Formula; Symmetry; System; Method; Remark; Result; measured
CsBrF2; Pnnm, #58; +1.5% biaxial strain in the (010) plane, other dimensions held; evGW0@r2SCAN; -; calculated band gap Eg 8.20 eV; -
PbCd2Se2S2; Fmm2, #42; -; TASK; -; average electron effective mass 0.30 m_0; -
TiNb2HfN2; Pm, #6; -; GGA-PBEsol; -; calculated band gap Eg 0.00 eV; -
Zr2HfSc; Cmmm, #65; -; r²SCAN; -; E_f 0.06 eV atom⁻¹; -
ScGd3S; Pm-3m, #221; -; HSE; -; "density of states within about 0.2 eV of the Fermi energy 0.594 states/eV per atom; spin polarization around the Fermi energy -20.31 %; modulus of rigidity (Hill average) 35.19 GPa; Young's modulus E in the Hill approximation 87.42 GPa; elastic stiffness constant C11 124.5 GPa; elastic stiffness constant C12 22.46 GPa"; -
carborundum (SiC); I2_12_12_1, #24; +1% biaxial strain in the (001) plane, other dimensions held; r²SCAN; -; "mean nearest-neighbour distance 1.815 Å; shortest Si–X distance (X in the first shell) 1.927 Å; distance from Si to its farthest first-shell neighbor 2.233 Å"; -
Nb5In; P-62m; -; r²SCAN; -; "density of states within about 0.2 eV of the Fermi energy 1.273 states/eV per atom; unscreened plasma energy averaged over polarisation directions 3.896 eV; intraband plasma energy for polarisation parallel to the basal plane 3.909 eV; Drude plasma frequency for light polarized along c 3.868 eV; direction-averaged ρλ 9.948 10⁻¹⁶ Ω m²; bulk resistivity × MFP, basal plane 10.63 10⁻¹⁶ Ω m²"; -
Zn4MnZr; F-43m, #216; -; HSE; without LO-TO splitting; highest Γ-point phonon frequency 291 cm^-1; -
CdB2SiO6; R-3, #148; -; GGA-PBEsol; -; incompressibility 172 GPa; -
Zn2AuHf; Immm, #71; -; HSE; -; V/N 16.5 Å3/atom; -
GdVO4; I41/a; -; SevenNet-0 (machine-learned potential); -; lowest zone-centre optic mode frequency (negative when imaginary) 101.0 cm^-1; -
BaCaOS; P63mc; -; GGA-PBEsol; -; static dielectric constant ε0 10.0; -
P2Te5; C2/m, #12; -; r2SCAN+SOC; -; density of states within about 0.2 eV of the Fermi energy 0.092 states/eV per atom; -
yttrium hypocarbide electride; R-3m, #166; +1.6% biaxial strain in the (0001) plane; DFT-LDA; -; "density of states within about 0.2 eV of the Fermi energy 0.976 states/eV per atom; Fermi-surface average of vF 2.197 10⁵ m/s; strain energy Es 6.720 meV/atom; average in-plane stress (tensile positive) 2.994 GPa"; -
Zn5Co; R32, #155; -; r2SCAN+rVV10; -; V/N 12.7 Å3/atom; -
magnesium metagermanate (MgGeO3); R32, #155; -; r²SCAN; -; E_f -2.28 eV atom⁻¹; MgGeO3 (phase not stated): formation enthalpy -1208.3 kJ/mol (298 K)
Cu4RhNb; F-43m, #216; at 9 GPa; HSE12; -; V/N 12.2 Å3/atom; -
PdRb2F3Cl; Amm2, #38; -; HSE; without LO-TO splitting; highest Γ-point phonon frequency 510 cm^-1; -
Ni2YBaSi2; P4mm, #99; -; GGA-PBEsol; -; V/N 20.2 Å3/atom; -
Zn2NbTi; P4/mmm, #123; -; GGA-PBEsol; -; V/N 15.1 Å3/atom; -
AcNaSbH; P-6m2, #187; -1% uniaxial strain along [0001]; rVV10; -; calculated smallest direct gap 0.544 eV; -
Y2CuZn; P4/mmm; -; MACE-MPA-0 (machine-learned potential); -; lowest zone-centre optic mode frequency (negative when imaginary) 87.73 cm^-1; -
Pd3Sc2Mg; P4/mmm, #123; at 10 GPa; GGA-PBEsol; doubtful; density of states within about 0.2 eV of the Fermi energy 0.474 states/eV per atom; -
PdNiFe2; Cmmm, #65; on the lattice of Fe2PtPd; BLYP; -; calculated band gap Eg 0.00 eV; -
Nb2Sc5O12; C2/m, #12; -1% biaxial strain in the (100) plane; r2SCAN+D3(BJ); -; V/N 11.3 Å3/atom; -
AlPtNiZn; I-4m2; -; PET-OMat-S (machine-learned potential); -; lowest zone-centre optic mode frequency (negative when imaginary) 94.97 cm^-1; -
In5Mg3Ir4; P-43m, #215; -; r²SCAN; -; E_f -0.28 eV atom⁻¹; -
ZnCdMg2S4; R3m, #160; -; HSE; -; calculated band gap Eg 2.06 eV; -
KLiSO4; F-43m; -; SevenNet-0 (machine-learned potential); -; E_f -1.90 eV atom⁻¹; -
Rh4TiHf3P4; P-43m, #215; -; r²SCAN; -; average electron effective mass 0.56 m_0; -
Al3BP2As2; Pmm2, #25; -; r2SCANh; -; calculated band gap Eg 1.50 eV; -
HfZrTi2As2; I4mm; at 10 GPa; DFT-LDA; -; calculated band gap Eg 0.00 eV; -